DFT results

Calculations on Rb6MnInO6 (P21) with r2SCAN+U (remark: the magnetic order is undecided) yield a largest atomic magnetic moment of 3.15 μB, a μ0M of 0.16 T and an E(lowest non-FM order) − E(FM) of 0.0 meV per magnetic atom.